crystal  system  functional  remark  result
threefold-coordinated N with a dangling bond (bonded to two Si and one Al) near Si3N4/Al0.25Ga0.75N interfaces on polar Al0.25Ga0.75N faces  1.2 Å into the amorphous Si3N4 from interface 1, the metal face, (0001), of Al0.25Ga0.75N against Si3N4, total charge 0, reaction: N-H + H′2 → N-H′ + HH′  r2SCAN + transition-state theory with a kT/h prefactor  one path at one site in one model; an end point may not be fully relaxed; more than one step, with one saddle converged; not checked against measurements  log10 of the zero-point-corrected forward rate per second (at 125 °C) -0.7; log10 of the zero-point-corrected forward rate per second (at 400 °C) 5.1
CO2 adsorbed on fluorinated monoclinic HfO2(-111), with 18.3 F per nm²  coverage 0.76 per nm², intact  RPBE-D3//r2SCAN+rVV10  not checked against measurements; the surface is metastable, as it has a lower form  adsorption energy (negative if bound) -0.02 eV
the reaction 3 Rh(acac)(CO)2(g) + 4/3 Si3H8(g) → Rh3Si4(s) + 3 CH3CCH(g) + 3 CH2CO(g) + 6 CO(g) + 23/6 H2(g) + 3 H2O(g)  acac: acetylacetonate  optB88-vdW//rev-vdW-DF2  this method missed its lab check, putting depositions too far uphill  electronic reaction energy 8.10 eV; reaction free energy with each gas at 1 bar (200 °C) -2.61 eV; reaction free energy with each gas at 1 bar (300 °C) -4.64 eV; reaction free energy with each gas at 1 bar (400 °C) -6.65 eV
CH2C(O)O on the (0001) surface of ruthenium  -  optB88-vdW//rev-vdW-DF2  the same calculation in rev-vdW-DF2 missed its lab check  formation energy (against CH4(g), H2O(g) and H2(g)) 1.52 eV